Within transition-state theory on optB88-vdW//r2SCAN+rVV10 (no better than guessing on published processes), the initial uptake of methylsilane with no inhibitor on bare Si(100), with buckled dimers (p(2×2)) versus amorphous Si3N4 with 4.3 NH2 and 4.3 NH per nm² (precursor partial pressure 10 Pa) (remark: r2SCAN+rVV10 missed its lab check on sticking probabilities; first steps on ideal surfaces, not a film's selectivity; one patch of a glass that a learned potential made; the slab has a lower form; this approach missed its lab check on selectivity; uptake on bare Si may be too low) is found to have a log10 of the ratio of the uptake rate on bare Si to that on Si3N4 at 400 °C of 10.2 and a log10 of the ratio of the uptake rate on bare Si to that on Si3N4 at 500 °C of 9.0.